First-principles data

Formula	Space group	Functional	Remark	Result
orthorhombic Ti3HfSi2Ge2	Pmm2	PET-OMAD-S (machine-learned potential)	-	shear modulus (VRH average) 40.73 GPa; polycrystalline Young's modulus (Hill) 110.3 GPa; Poisson's ratio (Hill) 0.354; longitudinal sound velocity vl (polycrystalline) 5.108 km/s; polycrystalline shear wave velocity 2.427 km/s; θD from elastic constants 324.5 K
1T-VCl2	P-3m1	PET-OMat-S+D3(BJ) (machine-learned potential)	not the ground state	shear modulus (VRH average) 13.02 GPa; polycrystalline Young's modulus (Hill) 31.91 GPa; elastic constant C11 78.18 GPa; elastic constant C12 10.04 GPa; elastic constant C13 9.44 GPa; elastic constant C33 13.93 GPa
cubic germanium monoselenide	-	WC	-	shear modulus (VRH average) 49.54 GPa; polycrystalline Young's modulus (Hill) 119.6 GPa; elastic constant C11 188.2 GPa; elastic constant C12 8.17 GPa; elastic constant C44 32.45 GPa; Poisson's ratio (Hill) 0.207
trigonal Al2NP	P3m1	PBEsol	-	shear modulus (VRH average) 55.51 GPa; polycrystalline Young's modulus (Hill) 143.8 GPa; elastic constant C11 185.8 GPa; elastic constant C12 79.23 GPa; elastic constant C13 70.09 GPa; elastic constant C33 248.7 GPa
tetragonal Ni2PtFe2	I4mm	PET-OMat-S (machine-learned potential)	-	shear modulus (VRH average) 86.02 GPa; polycrystalline Young's modulus (Hill) 224.2 GPa; elastic constant C11 342.5 GPa; elastic constant C12 78.29 GPa; elastic constant C13 151.2 GPa; elastic constant C33 262.8 GPa
CdHgSSe	P3m1	Stillinger-Weber (force field)	-	shear modulus (VRH average) 28.10 GPa; polycrystalline Young's modulus (Hill) 72.62 GPa; elastic constant C11 98.07 GPa; elastic constant C12 40.37 GPa; elastic constant C13 36.46 GPa; elastic constant C33 102.1 GPa
rhombohedral BiSbSe2Te	R3m	LDA	-	shear modulus (VRH average) 27.89 GPa; polycrystalline Young's modulus (Hill) 69.42 GPa; elastic constant C11 95.40 GPa; elastic constant C12 25.48 GPa; elastic constant C13 30.34 GPa; elastic constant C33 55.61 GPa
rhombohedral MoTiCN	R3m	SevenNet-0 (machine-learned potential)	-	shear modulus (VRH average) 58.49 GPa; polycrystalline Young's modulus (Hill) 163.2 GPa; elastic constant C11 346.8 GPa; elastic constant C12 251.6 GPa; elastic constant C13 211.8 GPa; elastic constant C33 311.1 GPa